First-principles data

- MgCdO2 (space group I-42d): mBJ calculated minimum direct band gap 2.989 eV
- Be2PN3 (space group Cmc21): HISS calculated minimum direct band gap 7.233 eV
- InAl3N4 (space group Pmm2): HISS calculated minimum direct band gap 4.090 eV
- rhombohedral ordered In0.5Al0.5P0.25As0.75 (space group R3m), lattice parameters set to In2Al2PSb3 values: r2SCAN (remark: doubtful: the gap is so narrow that the bands may be crossed or inverted) calculated minimum direct band gap 0.047 eV
- hexagonal NaCuS (space group P63/mmc): HSE06 calculated minimum direct band gap 1.563 eV
- trigonal ZnO (space group P3m1): HSE06 calculated minimum direct band gap 2.319 eV; vs measured: ZnO (wurtzite, P63mc): band gap 3.37 eV
- orthorhombic ordered Hg0.75Zn0.25Se0.25Te0.75 (space group Pmm2), (001)-plane biaxial strain: +1.6%: HSE06 calculated minimum direct band gap 0.289 eV
- tetragonal K2TlTaSe4 (space group I-42m), lattice parameters set to Rb2TlTaSe4 values: DD-r2SCANH calculated minimum direct band gap 3.795 eV
- rhombohedral Li2CdSnBr6 (space group R3), (10-10)-plane biaxial strain: +1.5%: rev-vdW-DF2 calculated minimum direct band gap 2.563 eV
- KZrF5 (space group Immm), -0.5% biaxial strain in the (001) plane: SG4 calculated minimum direct band gap 6.115 eV
- RbAg3Se2 (space group P-3m1), on the lattice of CsAg3Se2: r2SCAN50 calculated minimum direct band gap 5.368 eV
- Y2Sc2InN5 (space group Immm): SCAN calculated minimum direct band gap 1.137 eV
- tetragonal ordered Cs0.5Na0.5MgSb0.25As0.75 (space group I4mm), (001)-plane biaxial strain: -2.4%: B1WC calculated minimum direct band gap 1.609 eV
- tetragonal ordered ZnS0.5Te0.5 (space group P-4m2), -1.6% [001] uniaxial strain: HSE06 calculated minimum direct band gap 1.957 eV
- rhombohedral ordered LiCd0.5Zn0.5As (space group R3m), lattice parameters set to Li2CdZnP2 values: WC calculated minimum direct band gap 0.448 eV
- tetragonal Cu2CdGeS4 (space group I-42m): PBEsol calculated minimum direct band gap 0.419 eV; vs measured: Cu2CdGeS4 (orthorhombic, Pmn21): band gap 2.05 eV
- rhombohedral ThOsH6 (space group R-3m), under an applied pressure of 2 GPa: HSE06 calculated minimum direct band gap 3.695 eV
- Na3H2F (space group I4/mmm): evGW0@r2SCAN calculated minimum direct band gap 8.435 eV
- ferroelectric LiNbO3 (space group R3c): MN15-L calculated minimum direct band gap 4.333 eV; vs measured: smallest direct gap 4.3 eV (single crystal, 298 K, direct transition)
- monoclinic LaLuSi2O7 (space group C2), lattice parameters set to YLuSi2O7 values: HSE06 calculated minimum direct band gap 6.759 eV
- tetragonal Ga3PAs2 (space group I-4m2): HSE06 calculated minimum direct band gap 1.815 eV
- tetragonal ordered Mg0.5Cd0.5SiAs2 (space group I-4), +2.4% [110] uniaxial strain: HSE06 calculated minimum direct band gap 1.735 eV
- orthorhombic AgBiSCl2 (space group Cmcm): HSE06 calculated minimum direct band gap 1.993 eV
- rhombohedral KSr2O6I (space group R-3), (11-20)-plane biaxial strain: -1.5%: HSE06 calculated minimum direct band gap 5.155 eV